formula  symmetry  system  theory  remark  defect formation enthalpy ΔHf [eV]
WTiMo2Te8  P-6m2  neutral W-on-Mo antisite, 48-atom cell, from the pure elements  r²SCAN+SOC  doubtful: it includes the strain energy of another functional's geometry  0.70